Computed values

Si diffusion along the coincidence interface of Mo(110) with β-Si$_{3}$N$_{4}$(0001), 15:2 lattice match, 19.5° rotation, strains of 3.6% and 1.5% in Si$_{3}$N$_{4}$ / r²SCAN (remark: this method missed its lab check; an idealized interface) / energy penalty for substitutional occupancy by Si relative to its most stable state there: 0.00 eV / relative energy of the substitutional Si–vacancy pair on Mo sites, referenced to the most stable Si state there: 0.79 eV / energy of the Si interstitial/interstitialcy relative to the lowest-energy Si configuration there: 0.65 eV
interphase-boundary diffusion of Si along coincidence-matched Cu(111)/N-terminated WC-prototype TaN(0001), 4:3 lattice match, 30° rotation, strains of -0.6% and -0.6% in TaN / PBEsol (remark: the same calculation in r2SCAN missed its lab check; an idealized interface) / energy penalty for substitutional occupancy by Si relative to its most stable state there: 0.00 eV / relative energy of the substitutional Si–vacancy pair on Cu sites, referenced to the most stable Si state there: 0.43 eV
Si diffusion along the coincidence interface of Cu(111) with Ru(0001), matched at 13:12 surface cells, rotated by 16.1°, Ru strained by -2.7% and -2.7% / PBEsol (remark: the same calculation in r2SCAN missed its lab check; an idealized interface) / energy penalty for substitutional occupancy by Si relative to its most stable state there: 0.00 eV / relative energy of the substitutional Si–vacancy pair on Cu sites, referenced to the most stable Si state there: 0.79 eV / energy of the Si interstitial/interstitialcy relative to the lowest-energy Si configuration there: 1.47 eV